Simulation summary

crystal	space group	theory	remark	bulk modulus [GPa]	experimental value
monoclinic Ge1 In4 N6 Zn1	Cm, #8	SevenNet-0 (machine-learned potential)	-	126	-
CdMnTe2	I-42d	SevenNet-l3i5 (machine-learned potential)	not the ground state	40	Cd0.5Mn0.5Te (alloy, zincblende, F-43m): bulk modulus 40 GPa (ultrasonic)
PtVSi	F-43m	PET-OMat-S (machine-learned potential)	-	160	-
Pt3Al	Pm-3m	GGA-PBE	-	222	-